| compound | space group | system | method | result |
|---|---|---|---|---|
| TaN (tantalum nitride) | P-6m2 | WC prototype, fully relaxed shear in the (10-10)[-12-10] slip system | RPBE | shear force per unit deformed area at 21% shear strain 37.2 GPa; shear force per unit deformed area at 24.5% shear strain 39.6 GPa; shear force per unit deformed area at 28% shear strain 40.4 GPa; shear force per unit deformed area at 31.5% shear strain 39.4 GPa |
| Ge (germanium) | Fd-3m | ordered Si-for-Ge substitution (1 per 2 Ge sites), electrically neutral F-43m cell of GeSi, shear loading along [11-2] on (111), fully relaxed apart from the imposed shear | GGA-PBEsol | shear force per unit deformed area at 21% shear strain 5.74 GPa; shear force per unit deformed area at 24.5% shear strain 5.80 GPa; shear force per unit deformed area at 28% shear strain 5.91 GPa; shear force per unit deformed area at 29.8% shear strain 5.96 GPa; shear force per unit deformed area at 31.5% shear strain 5.91 GPa; shear force per unit deformed area at 33.2% shear strain 5.68 GPa |
| Mo (molybdenum) | Im-3m | fully relaxed (110)[1-10] shear deformation | GGA-PBEsol | shear force per unit deformed area at 17.5% shear strain 18.4 GPa; shear force per unit deformed area at 18.4% shear strain 17.8 GPa; shear force per unit deformed area at 19.2% shear strain 16.9 GPa; shear force per unit deformed area at 21% shear strain 14.9 GPa |
| LiTaO3 (lithium tantalate) | R3c | LiNbO3 prototype, fully relaxed shear in the (0001)[-1100] slip system | r²SCAN | shear force per unit deformed area at 1.4% shear strain 1.41 GPa; shear force per unit deformed area at 3.5% shear strain 3.60 GPa; shear force per unit deformed area at 7% shear strain 7.19 GPa; shear force per unit deformed area at 10.5% shear strain 10.3 GPa; shear force per unit deformed area at 14% shear strain 12.8 GPa |